First-principles data

| formula | space group | case | theory | result |
|---|---|---|---|---|
| SnGeS4 | No. 82 | - | HSE | calculated min. direct gap 3.23 eV; calculated band gap in the presence of spin-orbit coupling 3.22 eV |
| Pd6Au5Bi | Immm | - | r²SCAN | net magnetization 0.00 μ_B/atom |
| ZrRhCu | No. 63 | - | r²SCAN | volume per atom 16.1 Å³/atom |
| La2WN3 | No. 12 | neutral nitrogen vacancy, N-rich limit | r²SCAN | formation enthalpy 2.51 eV |